## am-InGaZnO₄, In atom (bonded to 4 O and 1 H; to 5 O without the defect; 2.19 Å from the defect) at an O vacancy holding two H (charge 0; as two H on metals; the missing O was bonded to 1 In, 1 Ga and 1 Zn; nearest metals Ga at 1.8 Å, Zn at 2.2 Å, In at 2.3 Å, Zn at 2.8 Å and Ga at 3.6 Å)
DFT-r2SCAN results
remark: not checked against measurements; a learned potential made the glass; includes a lasting rearrangement of the glass; with the core hole its sign may differ
initial-state In 1s core-level binding energy shift relative to the In average in the defect-free film: 0.86 eV
In 1s BE shift (initial state only, same atom, defective minus pristine): 0.48 eV